{"formula": "YN (100)/cubic LaAlO3 (100) interface", "xc": "r2SCAN+rVV10", "work of separation per unit area [J/m2]": 1.33, "minimum interfacial distance [Å]": 1.98, "interfacial dipole shift [eV]": -0.411}
{"formula": "Y2C (10-14)/TiAlN2 (001) [rock salt (100)] interface", "xc": "r2SCAN+rVV10", "work of separation per unit area [J/m2]": 1.66, "minimum interfacial distance [Å]": 2.08, "Φ(Y2C) − Φ(TiAlN2) [eV]": 1.21}